DFT results

Bi6Te5Se in P3m1
functional: LDA
remark: doubtful: the gap is so narrow that the bands may be crossed or inverted
computed bandgap energy: 0.1 eV

CdI2-type silicon disulfide
functional: HSEsol
computed bandgap energy: 2.1 eV

LiSbSe2 in Fddd, No. 70
functional: HSEsol
computed bandgap energy: 0.0 eV

PbSi2N4 in P21/m, No. 11
functional: HSE06@PBE
computed bandgap energy: 2.2 eV